* freestanding (011)-oriented Hf0.5Zr0.5O2 thin film 8 cation layers thick, cut from the ferroelectric orthorhombic Pca2_1 phase, polarization along the c axis, alternating Hf/Zr layers, bare surfaces: PBEsol on r2SCAN+rVV10 geometries (remark: not checked against measurements) ΔE_bulk of the parent phase relative to the m-phase (P21/c) 55.2 meV per cation